SiS (space group Pmma) was studied in r2SCAN, where its density equals 1.98 g/cm³, its energy above competing phases equals 87 meV/atom and its cohesive energy equals 4.29 eV/atom. In the lab, SiS (phase not stated) shows a density of 1.85 g/cm³.

Within r²SCAN+rVV10, ZnSi2As2 (space group I4_1/amd, #141) is found to have a density of 4.28 g/cm³, an energy above competing phases of 48 meV/atom, a cohesive energy of 3.65 eV/atom and a states at Fermi level of 0.01 per eV per atom.

Within r²SCAN+U, magnesium titanium vanadium oxide (MgTiVO4) (space group P4_122, #91) is found to have a density of 4.08 g/cm³ and an energy above competing phases of -5 meV/atom.

Within rev-vdW-DF2, carbon tetrafluoride (space group I-43m, #217) is found to have a density of 1.96 g/cm³ and an energy above competing phases of 7 meV/atom.

Within r²SCAN+rVV10, khatyrkite (copper dialuminide) is found to have a density of 4.54 g/cm³, an energy above competing phases of 43 meV/atom, a cohesive energy of 4.03 eV/atom and a states at Fermi level of 0.32 per eV per atom. In the lab, CuAl2 (I4/mcm) shows a density of 4.27 g/cm³ (θ).

Y2Pt3Cu (space group R-3m) was studied in r2SCAN, where its density equals 12.68 g/cm³, its energy above competing phases equals 37 meV/atom, its cohesive energy equals 5.88 eV/atom and its states at Fermi level equals 0.53 per eV per atom.

Within r²SCAN+U+rVV10, beryllium nickel oxide (Be2Ni3O8) (space group R-3m, #166) is found to have a density of 5.00 g/cm³ and an energy above competing phases of 240 meV/atom.

Within r2SCAN, Mg2Zn3Ga intermetallic (space group P6_3/mmc, #194) is found to have a density of 5.30 g/cm³, an energy above competing phases of 24 meV/atom, a cohesive energy of 1.91 eV/atom and a states at Fermi level of 0.23 per eV per atom.

ScAsSe3 (space group R3m) was studied in vdW-DF-cx, where its density equals 5.20 g/cm³ and its energy above competing phases equals 26 meV/atom.

Within r2SCAN, AlSi2As (space group P3m1, #156) is found to have a density of 3.05 g/cm³, an energy above competing phases of 38 meV/atom, a cohesive energy of 4.22 eV/atom and a states at Fermi level of 0.07 per eV per atom.

Within r2SCAN, MgAuZn2 intermetallic (space group F-43m, #216) is found to have a density of 9.18 g/cm³, an energy above competing phases of 77 meV/atom, a cohesive energy of 2.26 eV/atom and a states at Fermi level of 0.24 per eV per atom.

Within r2SCAN, Cs2Sr2SbAsO6 (space group P3, #143) is found to have a density of 4.65 g/cm³, an energy above competing phases of -10 meV/atom and a cohesive energy of 4.47 eV/atom.

Within r2SCAN, Pb2GeTa4O13 (space group P21) is found to have a density of 8.00 g/cm³, an energy above competing phases of 14 meV/atom and a cohesive energy of 6.50 eV/atom.

Within r²SCAN+rVV10, ordered InSe0.75S0.25 (space group P6_3mc, #186) is found to have a density of 5.27 g/cm³, an energy above competing phases of 8 meV/atom and a cohesive energy of 3.38 eV/atom.

tin antimonide (Sn5Sb2) (space group R-3m, #166) was studied in rev-vdW-DF2, where its density equals 7.03 g/cm³, its energy above competing phases equals 60 meV/atom and its states at Fermi level equals 0.51 per eV per atom.

silver bismuth telluride (AgBi4Te2) (space group P-3m1, #164) was studied in r²SCAN+rVV10, where its density equals 8.69 g/cm³, its energy above competing phases equals 25 meV/atom, its cohesive energy equals 2.73 eV/atom and its states at Fermi level equals 0.054 per eV per atom.

Within r²SCAN+rVV10, ordered CdSb0.5As0.5 (space group Pca2_1, #29) is found to have a density of 6.71 g/cm³ and an energy above competing phases of 2 meV/atom.

Rb2Hg3Se2S2 (space group Pbcn, #60) was studied in r2SCAN, where its density equals 6.11 g/cm³, its energy above competing phases equals 1 meV/atom and its cohesive energy equals 2.25 eV/atom.

Within r²SCAN+rVV10, sodium silver antimonide (Na2AgSb2) (space group C2/m, #12) is found to have a density of 5.01 g/cm³, an energy above competing phases of 17 meV/atom, a cohesive energy of 2.54 eV/atom and a states at Fermi level of 0.29 per eV per atom.

Within r2SCAN, AgBiS2 (space group R-3m) is found to have a density of 7.11 g/cm³, an energy above competing phases of 10 meV/atom and a cohesive energy of 3.08 eV/atom. Experiment gives AgBiS2 (matildite, P-3m1) a density of 6.9 g/cm³ (specific gravity of mineral).

magnesium rhodium sulfide (MgRh2S4) (space group Fd-3m, #227) was studied in r2SCAN, where its density equals 4.60 g/cm³, its energy above competing phases equals 33 meV/atom and its cohesive energy equals 4.38 eV/atom.

Within r2SCAN, palladium thorium selenide (Pd3ThSe4) (space group Pm-3n, #223) is found to have a density of 8.24 g/cm³, an energy above competing phases of 31 meV/atom, a cohesive energy of 4.49 eV/atom and a states at Fermi level of 0.33 per eV per atom.

Within r²SCAN+rVV10, Cs3AgZnGaSb3 (space group P-6, #174) is found to have a density of 5.12 g/cm³, an energy above competing phases of 21 meV/atom and a cohesive energy of 2.54 eV/atom.

Within r2SCAN, Mg2RuO4 (space group Fd-3m) is found to have a density of 4.70 g/cm³, an energy above competing phases of 290 meV/atom and a cohesive energy of 4.93 eV/atom.